Computed values

HSE06@PBE run on GaAlAs2 [Pmc2_1, orthorhombic] finished: calculated widest gap near the Fermi level = 1.507 eV, calculated gap between filled and empty levels = 1.507 eV
rev-vdW-DF2 run on Fe2AsI [P4mm] finished: elastic constant C13 = 18.83 GPa, elastic constant C33 = 52.04 GPa, elastic constant C44 = 21.07 GPa, largest spin moment on one atom = 2.243 μB, Poisson's ratio (Hill average) = 0.252